## mercury nickel sulfide HgNiS$_{2}$ in C2/m
HSE06 results
theoretical smallest valence-to-conduction band separation at the same k-point: 1.77 eV

## Li2MnSeS in I212121
HSE06 results
theoretical smallest valence-to-conduction band separation at the same k-point: 3.81 eV

## silver fluorosulfate in P2$_{1}$
HSE06 results
theoretical smallest valence-to-conduction band separation at the same k-point: 4.88 eV

## potassium tetraselenoantimonate in I$\bar{4}$3m
HSE06 results
theoretical smallest valence-to-conduction band separation at the same k-point: 2.38 eV

## orthorhombic zinc tin nitride in Pna2$_{1}$
HSE06 results
theoretical smallest valence-to-conduction band separation at the same k-point: 1.33 eV

## K1 Sb1 Se2 in C2/c
HSE06 results
theoretical smallest valence-to-conduction band separation at the same k-point: 1.80 eV

## Cl1 Cu1 F1 in P2$_{1}$
r2SCAN results
theoretical smallest valence-to-conduction band separation at the same k-point: 1.52 eV

## magnesium orthotitanate in I4/mmm
HSE06 results
theoretical smallest valence-to-conduction band separation at the same k-point: 3.62 eV